Formula & System & Functional & Remark & d$_{max}$(C-F) within the adsorbate [Å] \\
\hline
Ir(hfac)(CO)2 adsorbed on Ir(211) precovered with 4.4 Al per nm² & 1.82 nm² cell, hfac: hexafluoroacetylacetonate & rev-vdW-DF2 & it may split as it lands & 1.37 \\